First-principles data

Task: estimate the HSE06-D3(BJ) result for the band of the O-H stretch of weakly hydrogen-bonded OH bonded to Si (the higher in wavenumber of 2 such; one mode per cell) at the reacting site before the step O-HfBr3* + NH3 → O-HfBr2(NH2)* + HBr (earlier: HfBr4 binds at O-H and loses Br as HBr) on SiO$_{2}$(101) (α-cristobalite, 4.9 single silanols/nm²) (slab model with a cell area of 1.6 nm²) (remark: not checked against measurements).
Answer: absolute IR intensity A per cell (E-field perpendicular to the surface) 4.4 km/mol